Calculated properties

According to GGA-PBEsol, Mn₂TeSe in P3m1 (magnetic ordering: ferromagnetic) has a largest atomic spin magnetic moment of 4.229 Bohr magnetons.
According to GGA-PBE, BiFeO3 in R3m has a largest atomic spin magnetic moment of 3.709 Bohr magnetons. Measurements on BiFeO3 (R3c) find an ordered moment of 3.8 μB (for Fe, approximate).
According to r2SCAN meta-GGA, BaNb₄V₂O₁₆ in Amm2 has a largest atomic spin magnetic moment of 0.000 Bohr magnetons.
At the HSE03 level, LiVBr₄ in I4₁md shows a largest atomic spin magnetic moment of 1.918 Bohr magnetons.
According to PBE+U, Pt₃NiO₄ in R-3 has a largest atomic spin magnetic moment of 1.760 Bohr magnetons.
At the HSE06 hybrid DFT level, La2FeAlO6 in Fm-3m shows a largest atomic spin magnetic moment of 2.909 Bohr magnetons.
At the PBE+SOC level, NbV in Pm-3m (remark: doubtful) shows a largest atomic spin magnetic moment of 0.000 Bohr magnetons.
According to HSE06@PBE, Re₂Se₄Cl₅ in P1 has a largest atomic spin magnetic moment of 0.752 Bohr magnetons.
According to HSE03, Zr₃VO₈ in Pm-3m has a largest atomic spin magnetic moment of 1.013 Bohr magnetons.
At the HSE06 hybrid DFT level, a sheet of AlVTe4 (+1.6% biaxial strain in its plane) shows a largest atomic spin magnetic moment of 1.389 Bohr magnetons.
At the r2SCAN meta-GGA level, RbK2VF7 in P4/mbm shows a largest atomic spin magnetic moment of 0.960 Bohr magnetons.
According to PBE+U, VMn₄CdO₈ in C2 has a largest atomic spin magnetic moment of 4.620 Bohr magnetons.
At the r2SCAN meta-GGA level, La2ScFeO6 in R-3 (at 10 GPa) (remark: doubtful: the run may have ended in a false, metastable or unconverged electronic or spin state) shows a largest atomic spin magnetic moment of 0.926 Bohr magnetons.
At the GGA-PBE level, LaY₃Mn₄Si₄ in P4mm shows a largest atomic spin magnetic moment of 2.030 Bohr magnetons.
At the r²SCAN0 level, KTlCr2F6 in Fm-3m shows a largest atomic spin magnetic moment of 3.852 Bohr magnetons.
According to PBE+U, GdCr₄Al₈ in I4/mmm has a largest atomic spin magnetic moment of 6.920 Bohr magnetons.
At the GGA-PBE level, Ni3Si in Pm-3m (on the lattice of Ni3Ge) shows a largest atomic spin magnetic moment of 0.000 Bohr magnetons, a Poisson's ratio ν_H in the Hill approximation of 0.271, a longitudinal sound speed in the polycrystalline material of 6.024 km/s, a polycrystalline transverse sound velocity of 3.376 km/s and a θ_D from the mean sound velocity of 496.2 K.
At the LAK level, half-Heusler TbNiSb in F-43m shows a largest atomic spin magnetic moment of 5.851 Bohr magnetons.
At the DFT-LDA level, Cd₂MnO₄ in Fmmm (at a pressure of 5 GPa) shows a largest atomic spin magnetic moment of 2.567 Bohr magnetons.
According to GGA-PBE, Mn4Cd9In in Cmcm has a largest atomic spin magnetic moment of 3.550 Bohr magnetons.
At the r2SCAN meta-GGA level, Ca₃MnCr₂O₈ in P2₁ shows a largest atomic spin magnetic moment of 3.060 Bohr magnetons.
According to PBE0@PBE, Na₄RuIrO₆ in C2 has a largest atomic spin magnetic moment of 1.514 Bohr magnetons.
At the revTPSS level, La₂TiFeO₆ in P4/mmm (remark: doubtful) shows a largest atomic spin magnetic moment of 0.198 Bohr magnetons.
At the GGA-PBEsol level, Ti₃VO₈ in C222 (uniaxial [100] strain of -3%, laterally clamped) shows a largest atomic spin magnetic moment of 0.822 Bohr magnetons, a strain energy E_s of 10.96 meV atom⁻¹ and a uniaxial normal stress (compression negative) of -10.13 GPa.
At the GGA-PBEsol level, CdMnGeO₄ in Imma (biaxially strained by +1.2% in the (001) plane) shows a largest atomic spin magnetic moment of 3.853 Bohr magnetons, a strain energy E_s of 1.546 meV atom⁻¹ and a mean in-plane normal stress in the tension-positive convention of 1.927 GPa.
According to DFT-LDA, MnCo₆Pt in P4/mmm (+1.5% biaxial strain parallel to (100), zero out-of-plane strain) has a largest atomic spin magnetic moment of 1.456 Bohr magnetons.
According to PBE+U, AgCuVF6 in P42nm has a largest atomic spin magnetic moment of 1.840 Bohr magnetons.
According to r2SCAN meta-GGA, VPO₄F in C2/c has a largest atomic spin magnetic moment of 1.030 Bohr magnetons.
At the GGA-PBEsol level, LaHo₃N₄ in Pm-3m shows a largest atomic spin magnetic moment of 3.840 Bohr magnetons.
At the PBE+U level, KMnBO3 in P63/mmc shows a largest atomic spin magnetic moment of 4.630 Bohr magnetons.
At the r2SCAN meta-GGA level, Hg₂MnAlO₅ in Ima2 shows a largest atomic spin magnetic moment of 3.840 Bohr magnetons.
According to r2SCAN meta-GGA, LaBiFe₂O₆ in R3 (+1.6% biaxial strain parallel to (0001), zero out-of-plane strain) has a largest atomic spin magnetic moment of 3.940 Bohr magnetons, a strain energy E_s of 7.660 meV atom⁻¹ and a mean in-plane normal stress in the tension-positive convention of 5.946 GPa.